Calculated properties

[DFT (PBEsol)] TaRuIrCu in Pmmm: formation energy = -0.28 eV/atom
[hybrid DFT (HSE06)] Mn4Pt4BiSb3 in P-43m, No. 215: formation energy = -0.67 eV/atom
[MS-PBEl] Ca4MgS5 in Immm, No. 71: formation energy = -2.03 eV/atom
[r2SCAN+D3(BJ)] HfSn2S6 in R-3, No. 148: formation energy = -0.96 eV/atom
[PBEsol+D3(BJ)] Mg5STe4 in I-4: formation energy = -0.89 eV/atom
[hybrid DFT (HSE06)] Cd2HgZnSe4 in Pmm2, No. 25: formation energy = -0.67 eV/atom
[DFT (r2SCAN)] CsFeF6 in R-3m, No. 166 (remark: doubtful: two programs disagree under PBEsol): formation energy = -2.40 eV/atom
[r2SCAN+SOC] CaPtTe in I41md: formation energy = -1.05 eV/atom